Computed values

## gaseous SiCl4(NHMe2)⁺, doublet, in loosely held pieces, cation of: tetrachloro(dimethylamine)silicon
ωB97X-D3(BJ) results
q_Hirshfeld(Si): 0.35 e
Hirshfeld q_min(Cl): -0.08 e
maximum Hirshfeld partial charge among the Cl atoms: -0.02 e
Si Hirshfeld spin population: 0.00
lowest integrated spin density on a single Cl atom (Hirshfeld partitioning): 0.00
highest chlorine atomic spin population (Hirshfeld): 0.01

## polar orthorhombic (Pca21) HfO2 with Al on 12.5% of the cation sites and compensating vacancies on 3.12% of the O sites, with the dopants filling adjacent cation planes in turn, normal to the polar phase's b axis, stress-free, Hf28Al4O62 cell, single domain, axis 1 the long one and 3 along the polarization as counted from fluorite
r²SCAN+rVV10 results
remark: not checked against measurements
e33: -1.45 C/m2
e31: -1.37 C/m2
e32: -1.25 C/m2
e15: -0.33 C/m2
e24: 0.46 C/m2

## amorphous In-Ga-Zn oxide (In:Ga:Zn = 3:2:1), In atom (neighbours O at 2.08, 2.12, 2.13 and 2.22 Å; nearest metal Ga at 2.95 Å; 5.17 Å from the defect) at an O vacancy (charge +1; the missing O was bonded to 1 In, 1 Ga and 1 Zn; nearest metals Zn at 2.1 Å, In at 2.4 Å, Ga at 2.4 Å, Ga at 2.6 Å and Zn at 3.2 Å)
DFT (r2SCAN) results
remark: a learned potential made the glass; this form is never the stable one in HSE06
l = 0 component of the spin population in the atom's PAW augmentation sphere: 0.040 electrons
p contribution to the atom's net spin in its projector augmented-wave (PAW) sphere: 0.046 electrons
d-orbital spin population in the atom's PAW sphere: 0.015 electrons

## (0001) face of bare cobalt, ordered monolayer of the sulfonic acid C8H18O3S (R-SO3H → RSO3* + ½ H2, R = octyl), 4.76 molecules/nm², 1 per cell
rev-vdW-DF2 results
remark: not checked against measurements
SAM formation energy per molecule vs the unfunctionalized surface and gas-phase precursor (negative if exothermic): -1.88 eV
grafting energy per unit area from the vapour onto the ungrafted surface (negative = favourable): -8.9 eV/nm²
work function of the bare surface: 5.23 eV

## a-InGaZnO4 obtained at a quenching rate of 270 K ps⁻¹, O atom (bonded to 1 In and 3 Zn; 3.26 Å from the defect) at interstitial H (charge -1; as H on metal; nearest metals Zn at 1.7 Å, In at 1.8 Å, Ga at 3.0 Å, Zn at 3.0 Å and Ga at 3.5 Å)
DFT (r2SCAN) results
remark: not checked against measurements; a learned potential made the glass; usually not the lowest form at this charge; without the cell's charged background, about 0.2 eV higher per unit of positive charge; with the core hole its sign may differ
O 1s binding energy shift in the initial-state approximation, relative to the O mean in the pristine film: 0.17 eV
initial-state contribution to the O 1s binding energy shift, referenced to the same atom with no defect present: 0.00 eV

## the gas-phase dissociative ionization e⁻ + RhH(CO)4 → Rh(CO)4⁺ + H + 2 e⁻
B2GP-PLYP-D3(BJ)//ωB97X-D3(BJ) results
remark: not checked against measurements
thermodynamic energy threshold E_thr at 0 K: 9.62 eV

## the gas-phase dissociative electron attachment e⁻ + ReO(NH2) → Re(NH2)⁻ + O
ωB97M-V//ωB97X-D3(BJ) results
remark: not checked against measurements; a structure keeps a stray imaginary mode
thermodynamic energy threshold E_thr at 0 K: 5.94 eV

## AlI2Pd5 in I4/mmm, structure optimized with r2SCAN
PBEsol + Boltzmann transport with a constant mean free path results
remark: not checked against measurements; without dispersion, so weakly bound layers or chains may lie too far apart
transverse orbital magnetoresistance Δρ/ρ at Bλ = 100 T nm (averaged over three axes): 1.5 %
transverse orbital magnetoresistance Δρ/ρ at Bλ = 1000 T nm (averaged over three axes): 55 %
longitudinal orbital MR ratio [ρ(B) − ρ(0)]/ρ(0) at Bℓ = 100 T nm, three-axis mean: 0.53 %
longitudinal orbital MR ratio [ρ(B) − ρ(0)]/ρ(0) at Bℓ = 1000 T nm, three-axis mean: 12 %

## SiCl4 adsorbed on Si-terminated NiSi2(111) precovered with 2.6 Me-amd per nm², 1.54 nm² cell, Me-amd: N,N'-dimethylacetamidinate
rev-vdW-DF2 results
longest intra-adsorbate Cl-Si bond length: 2.07 Å

## monolayer SnSe in the SnS structure, at +4% strain along the zigzag axis with the other axis held, in a form with no polar shift, on the polar form's lattice
DFT-PBEsol results
remark: not checked against measurements; the polar form is unstable
total-energy difference E − E(polar): 1.32 meV per 4-atom cell

## the reaction CH* → C* + H* on Ir(111)
RPBE//rev-vdW-DF2 results
remark: not checked against measurements
reaction energy with each species adsorbed separately: 0.54 eV

## reaction Mo((CH3)3CN)(N(CH3)2)* → Mo((CH3)3CN)* + N(CH3)2* on Mo(110)
harmonic transition-state theory on RPBE//rev-vdW-DF2 results
log10(k_f/s⁻¹) at 200 °C: 5.7
log10(k_f/s⁻¹) at 300 °C: 7.0
log10(k_f/s⁻¹) at 400 °C: 7.9

## unsupported (100) thin film of brookite-phase TiO2 with 6 cation layers, indexing cell 9.2 × 5.4 × 5.1 Å, biaxial strain: -2%, adsorbates: none
LDA on r²SCAN+rVV10 geometries results
remark: not checked against measurements
surface energy per unit area (mean of both faces, relative to the equally strained crystal): 1.37 J m⁻²
magnitude of the vacuum-level step across the film: 0.00 eV

## substrate-free Hf0.5Zr0.5O2 film 2 cation layers thick, cut parallel to the (111) plane of the non-polar Pbcn crystal, clean slab, Hf and Zr on alternating planes, indexed to a 4.9 × 5.7 × 5.2 Å bulk cell
PBEsol on r²SCAN+rVV10 geometries results
remark: not checked against measurements
energy of the parent bulk crystal relative to the bulk monoclinic (P21/c) phase: 146.2 meV per cation

## a-SiO2 surface, OH coverage 4.1 nm⁻², etch step (*O)2SiF2 + HF(g) + HF(g) → (*O)SiF3 + *OH + HF(g) (HF breaking the Si-O back bond, with a second HF as the proton's relay), site with one Si atom initially bonded to two F (1.58, 1.58 Å) and two O (1.59, 1.61 Å), 1.45 nm² surface cell
HSE06-D3(BJ)//r²SCAN+rVV10 results
remark: not checked against measurements; one patch of a glass that a learned potential made; one site of one small amorphous model; the reference surface relaxed to a lower form; the surface is metastable, as it has a lower form
total co-adsorption energy of the two molecules in the initial state, negative for binding: -1.05 eV
reaction energy from the separated reactants to the separated products: -0.24 eV
reaction energy ΔE = E(separated products) − E(separated reactants), best site found: -0.49 eV
ΔE_rxn (separated reactants → adsorbed products, before desorption): -0.91 eV

## HfO2 (polar orthorhombic, No. 29) doped with La on 6.25% of cation sites and F on 3.12% of anion sites, unstressed, a single quasi-random Hf30La2O62F2 supercell, uniform P reversal in which polar and spacer layers trade places
r²SCAN+rVV10 results
volume per cation site (TS): 35.86 Å3
calculated bandgap (at the transition state): 5.35 eV

## the gas-phase dissociative electron attachment e⁻ + GeH(vinyl) → GeH⁻ + C2H3
B2GP-PLYP-D3(BJ)//ωB97X-D3(BJ) results
remark: not checked against measurements
thermodynamic energy threshold E_thr at 0 K: 2.12 eV

## atomic H adsorbed on diamond(111), with one H on each top C atom, coverage of 1.14 nm⁻²
r²SCAN+rVV10 results
adsorbate charge state from Bader charge analysis (net charge, electron gain negative): -0.07 e
vacuum level shift upon adsorption: 0.26 eV
absolute Hirshfeld spin moment of the adsorbate: 0.73 μ_B

## boron-doped wurtzite AlN (8.33% of cation sites), (0001) film, +2% epitaxial strain, one Al44B4N48 SQS supercell, single-domain state
DFT (r2SCAN) results
remark: not checked against measurements
second-order elastic constant C11: 379 GPa
second-order elastic constant C12: 111 GPa
second-order elastic constant C13: 108 GPa
second-order elastic constant C33: 339 GPa
second-order elastic constant C44: 133 GPa

## adlayer of atomic Mo on Mo/N-terminated β-Mo2N(001), simulation cell of 1.08 nm² in the surface plane
optB88-vdW//rev-vdW-DF2 results
remark: not checked against measurements; lies above a mixture of thinner and denser layers in rev-vdW-DF2
average formation energy per adsorbate at a coverage of 3.7 nm⁻², relative to bulk Mo: 1.26 eV
average formation energy per adsorbate at a coverage of 5.6 nm⁻², relative to bulk Mo: 1.08 eV
average formation energy per adsorbate at a coverage of 13.0 nm⁻², relative to bulk Mo: 0.77 eV
average formation energy per adsorbate at a coverage of 16.7 nm⁻², relative to bulk Mo: 0.54 eV

## cubic Y2O3 in Ia-3, Cu on Y's site, in its lowest form at each charge
DD-r²SCAN results
remark: the supercell may bias an open shell's anisotropy; not checked against measurements
(dE_f/dε_∥)_min over orientations, (001) biaxial strain, tension positive, q = -1, E_F = E_VBM: 28 meV/%
(dE_f/dε_∥)_max over orientations, (001) biaxial strain, tension positive, q = -1, E_F = E_VBM: 38 meV/%
strain sensitivity of the defect formation energy under [110] uniaxial tensile stress, signed minimum over orientations (q = -1, Fermi level at VBM): -26 meV/%
formation energy change per unit tensile strain under [110] uniaxial stress, highest value over orientations, q = -1, E_F at the valence band maximum: 55 meV/%

## Si2W in I4/mmm, randomly distributed substitutional C on Si sites, 5% of Si sites, equivalent to 3.2 per 100 total lattice sites, no thermal vibrations, isotropic average
LDA + Kubo-Greenwood on PBEsol geometries results
remark: not checked against measurements; over 15% unsure, as the sampled cells differ; the extrapolation to zero broadening is over 20% unsure; the cells have too few levels near the Fermi level for a sure extrapolation; the host has few or slow carriers, so it may be off severalfold; many defects may have changed form on relaxing
residual resistivity ρ_0: 29.9 micro-ohm cm
concentration-normalised residual resistivity of the defects: 9.4 μΩ cm per % of sites

## gas-phase reaction Zr(NHMe)4 → Zr(NHMe)3 + NHMe
a collision-limit estimate on r²SCAN-D4//PBE0-D3(BJ) results
remark: not checked against measurements
log10 of the upper-bound first-order rate constant (s⁻¹) in the high-pressure limit at 200 °C: -20.2
log10 of the upper-bound first-order rate constant (s⁻¹) in the high-pressure limit at 300 °C: -13.4
log10 of the upper-bound first-order rate constant (s⁻¹) in the high-pressure limit at 400 °C: -8.6

## tetragonal (P42/nmc) ZrO2 with Ni on 6.25% of the cation sites and compensating vacancies on 3.12% of the O sites, stress-free, one quasi-random Zr30Ni2O62 cell
r²SCAN+rVV10 results
remark: this method missed its lab check
direction-averaged clamped-strain static permittivity: 38.2
smallest eigenvalue of the static ε_r tensor at zero strain change: 20.1
intermediate principal static dielectric constant at constant strain: 46.4
largest principal low-frequency dielectric constant, clamped (fixed strain): 47.9